KLaRu2O6 [Amm2], (001) in-plane biaxial strain of +1.2% / GGA-PBEsol / d_max from Ru to its first coordination shell: 2.065 Å / lattice strain Δd/d0 of the (001) planes: -1.235 %
TaRuIrCo [Pmmm] / r²SCAN / d_max from Ru to its first coordination shell: 2.707 Å
BaSrRu2O6 [Imm2], (001) in-plane biaxial strain of +2.4% / GGA-PBE / d_max from Ru to its first coordination shell: 2.066 Å / lattice strain Δd/d0 of the (001) planes: -1.935 %
RuCoIr2Si8 [P2/m], under uniaxial strain of +1.5% in the [010] direction / GGA-PBE / d_max from Ru to its first coordination shell: 2.495 Å / average transverse strain: -0.639 %
Ru2Ni [C2/m], (001) in-plane biaxial strain of -0.5% / GGA-PBEsol / d_max from Ru to its first coordination shell: 2.648 Å / lattice strain Δd/d0 of the (001) planes: 0.462 %
RuRh3Co2 [C2/m], (001) in-plane biaxial strain of -1.2% / GGA-PBEsol / d_max from Ru to its first coordination shell: 2.599 Å / lattice strain Δd/d0 of the (001) planes: 0.535 %
Ru5Pt [Pmmn], (001) in-plane biaxial strain of +1.5% / r²SCAN / d_max from Ru to its first coordination shell: 2.765 Å / lattice strain Δd/d0 of the (001) planes: -0.980 %
marcasite-type RuAs2, under uniaxial strain of +1.5% in the [010] direction / GGA-PBEsol / d_max from Ru to its first coordination shell: 2.471 Å
RuCo2Si6 [Immm], at 5 GPa / GGA-PBEsol / d_max from Ru to its first coordination shell: 2.414 Å / relative volume change: -2.412 %
Zr4RuPt3Si4 [Pm], under uniaxial strain of +3% in the [010] direction / GGA-PBE (remark: doubtful) / d_max from Ru to its first coordination shell: 2.483 Å
Ru2Si [Pnma], (100) in-plane biaxial strain of +2% / r²SCAN / d_max from Ru to its first coordination shell: 2.926 Å / lattice strain Δd/d0 of the (100) planes: -1.791 %
Ru5Rh [Pmm2], +2% biaxial strain in the (001) plane / GGA-PBE / d_max from Ru to its first coordination shell: 2.777 Å / lattice strain Δd/d0 of the (001) planes: -1.167 %
RuIr2NbO8 [Cmm2], under uniaxial strain of -1.6% in the [001] direction / GGA-PBE / d_max from Ru to its first coordination shell: 2.005 Å / average transverse strain: 0.626 %
RuTiS4 [Cmmm], at a pressure of 10 GPa / GGA-PBEsol / d_max from Ru to its first coordination shell: 2.281 Å / relative volume change: -6.976 %